1. first intermediate in the aqueous cleavage of the Si-N bond of Si(NH2)2-NH in the ring Si(NH2)2NH(SiH2NH) (a cluster model of silicon nitride) by water (helped by H3PO4), 3 further explicit waters, etchant at 1 mol/L, associative path; at this point: adduct: B3LYP-D4/C-PCM d(Si–N) for the bond to the leaving group 1.865 angstrom, internuclear separation R(Si–O) of the new bond 1.708 angstrom, bond angle between the newly attached and departing groups 97 degrees
2. amorphous InGaZnO4 quenched at 270 K/ps, Zn atom (bonded to 5 O; to 4 O without the defect; 3.47 Å from the defect) at an O vacancy holding one H (charge -1; as H on metal; the missing O was bonded to 2 In and 2 Zn; nearest metals Zn at 1.9 Å, In at 2.0 Å, In at 2.5 Å, Zn at 2.8 Å and In at 3.5 Å): HSE06 on r2SCAN geometries (remark: such values missed their lab check; a learned potential made the glass; metals trap two of the electrons, and in HSE06 such forms are almost never as stable as charge +1; includes a lasting rearrangement of the glass) nuclear quadrupole coupling constant C_Q of ⁶⁷Zn 22.7 MHz
3. SiC in P63mc, Cu on Si's site at the Si core of the basal 30° Shockley partial, 4H polytype, Burgers vector 1/3⟨1-100⟩, line along ⟨11-20⟩, glide plane (0001), core structure: glide set, with its core atoms paired along the line, one defect per 12.3 Å of line: r2SCAN meta-GGA shortest interatomic distance from Cu in the bulk crystal (charge state -1) 1.99 angstrom, Löwdin charge of Cu in the bulk, charge state -1 1.12 e, Hirshfeld μ(Cu), bulk site, charge state -1 0.62 μB
4. α-cristobalite SiO2(101) with 4.9 single silanols per nm², reaction O-SiMe3* + Hf(NEtMe)4 → O-Hf(NEtMe)3* + SiMe3(NEtMe) (inhibitor's displacement; following O-H* + SiMe3(NMe2) → O-SiMe3* + HNMe2; the grafted Si is bonded to one O of the surface), 1.63 nm² cell: HSE06-D3(BJ)//r2SCAN+rVV10 (remark: not checked against measurements; includes a rearrangement after desorption; other bonds change too) ΔE_des of the gaseous product -1.09 eV
5. bond-cleaving attack of water, assisted by H3PO4, on the Si–O bond of the SiON cluster model SiF3-OSi(NH2)3 in the aqueous phase, 3 further explicit waters, etchant at 1 mol/L, associative path: r2SCAN-D4/SMD//B3LYP-D4 (remark: this method missed its lab check; no saddle was found, so a constrained structure stands in for it) G(TS1) − G(separated reactants) for Si–O formation at 25 °C 0.3 kJ/mol
6. interstitial H at the Σ5 (310)[001] symmetric tilt grain boundary in fluorite CoSi2, 1.12 solute atoms per nm²: DFT (PBEsol) (remark: not checked against measurements; a lower structure may exist) ΔE_seg, most stable site, referenced to the like site in bulk CoSi2 (negative for binding) -0.76 eV
7. F⁺ elimination from CF3CH2CHF2⁺ in vacuum to yield CF3CH2CHF, parent molecule: 1,1,1,3,3-pentafluoropropane: ωB97M-V//ωB97X-D3(BJ) (remark: not checked against measurements; the ion is at best metastable) E_diss at 0 K 10.56 eV
8. zinc-blende SiGe, nearest-neighbor V_Si–B_Si pair, an ordered alloy, charge -1, spin 1, about Cs symmetry, nucleus: Ge with 3 Si at 2.42 Å, with the most spin: PBEsol on HSE06 geometries N↑ − N↓ in the atom's Voronoi cell 0.245 electrons
9. O interstitial in amorphous In-Ga-Zn-O (In:Ga:Zn = 2:3:1), at a site where it rests at charge 0 as a peroxide ion, with O bonded to In at 2.11 Å, In at 2.17 Å, and O bonded to In at 2.12 Å, In at 2.12 Å, Fermi level at the conduction band minimum, against ½O2: r2SCAN meta-GGA (remark: a learned potential made the glass; not checked against measurements, and a related check on crystals missed; a single hole may be bound too weakly; one site in one model; a lower form of another sort isn't counted) energy required to form the defect in charge state -1 0.09 eV
10. AlSb, Cr_Al center: r2SCAN+rVV10 Bader charge of the Cr atom in charge state +1 0.81 e, Bader charge of the Cr atom in charge state 0 0.79 e, Bader charge of the Cr atom in charge state -1 0.73 e, Bader charge of the Cr atom in charge state -2 0.59 e
11. TiI3/C49-TiSi2(021) (Si-terminated, a < c < b): rev-vdW-DF2 ΔZPE_ads 0.02 eV, adsorbate net charge from Bader charge analysis -0.08 e, adsorbate-induced work function change, one adsorbate per 1.36 nm² 0.05 eV, highest harmonic wavenumber of the adsorbate 256 cm^-1
12. rutile GeO2, nearest-neighbor V_Ge–F_O pair, in its lowest form at each charge: DD-r2SCAN (remark: not checked against measurements) relaxation volume in charge state -3 with the Fermi level at the valence band maximum 7.4 Å³, charge-state -3 relaxation volume, Fermi level pinned to the conduction band edge -17.7 Å³, slope of defect formation energy vs. (001) biaxial tensile strain, charge state -3, Fermi level at VBM -250 meV/%, strain coefficient of the formation energy for uniaxial stress along [100], tension positive, charge state q = -3, E_F = VBM -65 meV/%
13. non-crystalline sp² BN, one NH3 molecule, at one cell's lowest site, centred 2.03 Å from the nearest atom of the undisturbed glass, closest contact N to B 1.53 Å, at rest: r2SCAN+rVV10 (remark: the glass is a bond-switching model; bonds of the glass change; for the intact gas, which may also react with the glass) 7th largest harmonic wavenumber of the guest species with the host immobilized 960 cm^-1, 8th largest harmonic wavenumber of the guest species with the host immobilized 890 cm^-1, 9th largest harmonic wavenumber of the guest species with the host immobilized 660 cm^-1, 10th largest harmonic wavenumber of the guest species with the host immobilized 440 cm^-1, 11th largest harmonic wavenumber of the guest species with the host immobilized 340 cm^-1, 12th largest harmonic wavenumber of the guest species with the host immobilized 220 cm^-1
14. rutile polymorph of TiO2, (110) film at +3% biaxial strain, space group Ima2, the ideal rutile cell's axes a ≤ b: DFT-LDA (remark: the same calculation in PBEsol on the r2SCAN+rVV10 structure missed its lab check) a-axis high-frequency permittivity ε_∞ 6.99, electronic dielectric constant ε_∞ along b 6.99, c-axis electronic dielectric constant 8.38
15. isolated slab with 6 metal-atom layers built from bulk ferroelectric Pca21 ZrO2 in the (010) orientation, polar axis c, with 2 × (O replaced by NH) on each face per 27 Å² cell: LDA on r2SCAN+rVV10 geometries (remark: not checked against measurements; sensitive to the arrangement of H) magnitude of the vacuum-level offset between the two faces 0.00 eV
16. otherwise hydrogen-covered germanium (110) surface, reaction Br* + H* → HBr(g) (recombinative desorption) at two bonded surface atoms (Ge-Br and Ge-H), 1.36 nm² cell: rev-vdW-DF2//r2SCAN+rVV10 (remark: not checked against measurements) reaction energy with products at infinite separation 1.87 eV, reaction energy ΔE before by-product desorption, products adsorbed 1.61 eV, ΔE_des of the gaseous product 0.26 eV
17. Ti–Xe pair (neutral atoms, isolated), lowest electronic state found, relative to the separate atoms: scalar-relativistic LDA (remark: not checked against measurements) interaction energy ΔE_int at 0.6 Å 1076.6 eV, interaction energy ΔE_int at 0.7 Å 636.8 eV, interaction energy ΔE_int at 0.8 Å 404.9 eV, interaction energy ΔE_int at 0.9 Å 269.5 eV, interaction energy ΔE_int at 1 Å 182.0 eV, interaction energy ΔE_int at 1.1 Å 122.2 eV
18. gaseous SFBr, name: bromofluorosulfur: ωB97M-V//ωB97X-D3(BJ) S 3p AO contribution to the ionized MO (vertical ionization) 64 %, Br 4p AO contribution to the ionized MO (vertical ionization) 27 %, F 2p AO contribution to the ionized MO (vertical ionization) 8 %, root-mean-square radius of the orbital emptied on vertical ionisation 1.6 angstrom
19. bare NiSi (010) substrate (Pnma axes, b < a, c), O atom (bonded to C, and to Si of the surface) of intact adsorbed CO2, coverage 0.89 per nm²: r2SCAN+rVV10 (remark: the thin slab distorts; the surface is metastable, as it has a lower form) d(O–C) 1.39 angstrom, d(O–Si_surf) 1.68 angstrom, vertical position with respect to the top non-H surface atom prior to adsorption 1.5 angstrom
20. breakdown of CCHCHCHC already adsorbed on ruthenium (10-11) into CHCHC* and CHC*: non-spin-polarized r2SCAN+rVV10//rev-vdW-DF2 (remark: the same calculation in rev-vdW-DF2 missed its lab check; these minima needn't be the lowest) E_TS − E_min, with min the local minimum just before the transition state 1.102 eV, transition-state energy relative to the local minimum just after it on the reaction path 0.481 eV
21. SrTiO3 (perovskite, 8 f.u. cell, 1 Zn in place of Ti, 2 La in place of Sr), lowest arrangement found, stress-free, space group P1, pseudocubic axes a ≤ b ≤ c, single domain at 0 K and fixed strain: r2SCAN+rVV10 with PBEsol's Born charges and ε∞ (remark: this method missed its lab check; the cell is polar, so this may be a frozen ferroelectric's response; omits the quantum motion that keeps real SrTiO3 non-polar) directionally averaged static relative permittivity ε_r 148, static κ along the a axis 119, static κ along the b axis 202, ε_c(0) 124
22. single Cu adatom on one-layer WSe2: transition-state theory on r2SCAN+rVV10 (remark: this method missed its lab check on barriers) site-to-site jump frequency per path along the easiest direction at 25 °C 4.3e+08 s⁻¹, site-to-site jump frequency per path along the easiest direction at 100 °C 2.9e+09 s⁻¹, site-to-site jump frequency per path along the easiest direction at 250 °C 2.5e+10 s⁻¹, site-to-site jump frequency per path along the easiest direction at 400 °C 8.1e+10 s⁻¹
23. clean (10-10)-oriented slab of wurtzite ZnO, reaction ZnCl2* + TMEDA(g) → ZnCl2(TMEDA)* (TMEDA = tetramethylethylenediamine) at a top Zn atom (originally bonded to 3 O), 1.34 nm² cell: ωB97M-V//r2SCAN+rVV10 (remark: not checked against measurements; a state may be metastable) energy of reaction for ligand uptake -1.89 eV
24. InAl7N8 in Cm, no. 8, As_N center, an ordered alloy, on the 2a site with 4 Al neighbours at a mean 1.94 Å: DD-RSH-CAM shortest As–Al separation, defect charge 0 2.29 angstrom, distance of the As atom from the lattice site, charge 0 0.10 angstrom
25. hexagonal La2O3 in P-3m1, no. 164, nearest-neighbor V_O–V_La pair, charge -2, spin 1/2, on the O site with 4 La at a mean 2.39 Å, about Cs symmetry, nucleus: La with 7 O at 2.35 to 2.71 Å, 3.95 Å from the atom with the most spin, mean of 2 alike: HSE06 hybrid DFT (remark: the isotropic part lacks core polarization) A_iso(¹³⁹La) 12.3 MHz, anisotropic ¹³⁹La hyperfine coupling constant b (A∥ = a + 2b) 0.33 MHz
26. Si(110):H (1 H per top Si), etch step (*Si)(*SiH)SiF2 + HF(g) + H2O(g) → (*Si)SiF3 + *SiH2 + H2O(g) (HF breaking the Si-Si chain bond, with H2O as the proton's relay; once the site has reacted with 1 HF), 1.25 nm² cell: r2SCAN+rVV10 Si-F distance at the transition state (a bond that the reaction forms) 1.66 Å, O-H distance at the transition state (a bond that the reaction forms) 0.98 Å, Si-H distance at the transition state (a bond that the reaction forms) 1.79 Å, fluorine–hydrogen separation in the transition state for the bond that breaks 1.70 angstrom, oxygen–hydrogen separation in the transition state for the bond that breaks 1.24 angstrom, TS bond distance of the Si–Si bond cleaved in the reaction 2.89 angstrom
27. reaction C2H5* → C2H4* + H* on Al-terminated θ-CuAl2(001) precovered with 4.1 C2H5 per nm², 1.46 nm² cell: harmonic transition-state theory on r2SCAN+rVV10//rev-vdW-DF2 (remark: the same calculation in rev-vdW-DF2 missed its lab check on clean surfaces' barriers; the surface itself rearranges) base-10 logarithm of the forward reaction rate constant in s⁻¹ at 200 °C -2.9, base-10 logarithm of the forward reaction rate constant in s⁻¹ at 300 °C -0.1, base-10 logarithm of the forward reaction rate constant in s⁻¹ at 400 °C 1.9, log10 of the site-normalized backward rate constant in s⁻¹ at unit coverages, 300 °C 0.3
28. MoOI2(ads) on Mo5Si3(110) with Si termination: r2SCAN+rVV10//rev-vdW-DF2 (remark: the same calculation in rev-vdW-DF2 missed its lab check on binding energies) harmonic-oscillator adsorption free energy at 10 Pa, 200 °C -3.35 eV, harmonic-oscillator adsorption free energy at 10 Pa, 300 °C -3.02 eV, harmonic-oscillator adsorption free energy at 10 Pa, 400 °C -2.70 eV
29. N_O in amorphous In-Ga-Zn-O (In:Ga:Zn = 1:4:1), at an O site originally bonded to Ga at 1.83 Å, Ga at 1.92 Å, Ga at 2.15 Å: HSE06 (relaxed in HSE06) (remark: a learned potential made the glass; not checked against measurements, and a related check on crystals missed; one site in one model) E_CBM - E(0/-1) 1.34 eV, E(0/-1) - E_VBM 1.67 eV
30. NiAl in Pm-3m, Cu on Ni's site: RPBE (remark: not checked against measurements) formation energy above that of the most favorable Cu site, at the Ni-rich extreme where the formation energy of a native defect falls to zero 0.73 eV, formation energy above that of the most favorable Cu site, at the Al-rich extreme where the formation energy of a native defect falls to zero 0.00 eV, formation energy relative to the most stable Cu site, at the midpoint of the chemical potential range 0.00 eV
31. gas-phase reaction ZrCl3(NEtMe) → ZrHCl3 + MeN=CHMe: r2SCAN-D4//PBE0-D3(BJ) (remark: not checked against measurements) enthalpy change of the reaction at 298 K 220.6 kJ/mol
32. D023-ZrGa3, r2SCAN structure: r2SCAN + Boltzmann transport with a constant mean free path (remark: not checked against measurements) transverse Lorentz-force magnetoresistance Δρ/ρ (mean over three axes, B × MFP = 100 T nm) 1.3 %, transverse Lorentz-force magnetoresistance Δρ/ρ (mean over three axes, B × MFP = 1000 T nm) 40 %, orbital contribution to the longitudinal magnetoresistance at Bλ = 100 T nm, averaged over x, y and z 0.81 %, orbital contribution to the longitudinal magnetoresistance at Bλ = 1000 T nm, averaged over x, y and z 22 %